Simulation summary

We ran HSE06 on a free-standing 2D crystal of SnSiCS and found that its calculated min. direct gap is 1.477 eV. We ran EAM (force field) on NiPtFe6 [P4/mmm] (remark: doubtful: it relaxed to a cell whose proportions differ from the given one's by over 8%) and found that its stiffness matrix element C44 is 124.1 GPa, its Poisson's ratio (Hill) is 0.319, its isotropic aggregate VP is 5.309 km s⁻¹, its transverse sound velocity vt of the polycrystalline aggregate is 2.737 km s⁻¹ and its elastic Debye temperature θD is 403.9 K.